orthorhombic Sb3Sc4Se (No. 65) / r2SCAN+rVV10 / bulk modulus: 75 GPa
BaGeTeO6 (P312), (0001) surface / r2SCAN+rVV10 / surface energy: 1.07 J/m²
Cu2InBS4 (I-4) / r2SCAN, without spin-orbit coupling, over all directions / mean electron effective mass: 0.25 electron masses
orthorhombic nickel iridium oxide NiIrO4 (No. 65) / r2SCAN+U / density: 8.41 g/cm³ / energy above competing phases: -5 meV/atom / states at Fermi level: 0.25 per eV per atom
monoclinic ordered GeTe0.75Se0.25 (No. 13) / G0W0@r2SCAN (with r2SCAN's spin-orbit coupling added) / calculated least direct gap by G0W0 with spin-orbit coupling: 0.51 eV / calculated excess of the least direct gap over the band gap by G0W0 with spin-orbit coupling: 0.01 eV
trigonal Ca2K2O7Si2 (No. 162) / r2SCAN meta-GGA / volume: 13.4 Å³ per atom
cubic ordered Mg0.25Cd0.75S (No. 215), (3 1 0) face / r2SCAN meta-GGA (remark: perhaps lowered by a distortion) / surface energy: 0.67 J/m²
BaHf(PO4)2 (C2/m) / HSE06 hybrid DFT / calculated least direct gap: 6.96 eV
trigonal nickel beryllium silicide Ni15BeSi24 (No. 156) / r2SCAN meta-GGA / calculated band gap: 0.00 eV
Ca3Si2P4 (P21/c) / HSE06 hybrid DFT / calculated least direct gap: 1.53 eV
monoclinic gallium aluminum oxide Ga4Al2O9 (No. 12) / HSE06 hybrid DFT / calculated least direct gap: 4.83 eV
tetragonal MnNi2 intermetallic (No. 141) / r2SCAN, by a search for non-collinear orders / net moment with spins free to turn: 2.65 μB per formula unit